ωB97M-V//ωB97X-D3(BJ) run on gaseous NbHEt4, name: tetraethylhydridoniobium finished: Nb 4d share of the extra electron's orbital in the relaxed anion = 88 %, H 1s share of the extra electron's orbital in the relaxed anion = 7 %, root-mean-square radius of the extra electron's orbital in the relaxed anion = 1.6 Å
ωB97M-V//ωB97X-D3(BJ) run on gaseous Nb(O)H(OiPr)2, name: hydridodiisopropoxooxoniobium finished: Nb 4d share of the extra electron's orbital in the relaxed anion = 80 %, O 2p share of the extra electron's orbital in the relaxed anion = 10 %, share of the extra electron's orbital in the relaxed anion that lies outside the free atoms' occupied shells = 4 %, root-mean-square radius of the extra electron's orbital in the relaxed anion = 1.5 Å
ωB97M-V//ωB97X-D3(BJ) run on gaseous Nb(iPr)Cl4, name: tetrachloro(isopropyl)niobium finished: Nb 4d share of the extra electron's orbital in the relaxed anion = 72 %, Cl 3p share of the extra electron's orbital in the relaxed anion = 20 %, share of the extra electron's orbital in the relaxed anion that lies outside the free atoms' occupied shells = 5 %, root-mean-square radius of the extra electron's orbital in the relaxed anion = 1.6 Å